Simulation summary

| formula | space group | functional | result |
|---|---|---|---|
| CuPtTeO6 | C2/c | DFT-r2SCAN | distance to the next valence band of its spin 0.00 eV |
| Ga3AsS3 | Cm, monoclinic | GW (G0W0 from r²SCAN) | theoretical band gap 2.1 eV |
| Ce4CO3 | R-3m, rhombohedral | DFT-HSE06 | theoretical band gap 0.0 eV |
| AgCoPO4 | P-1, triclinic | r²SCAN+U | electrons per atom (filled shells, O 2p) 5.1; band centre from the valence band top (filled shells, O 2p) -4.20 eV |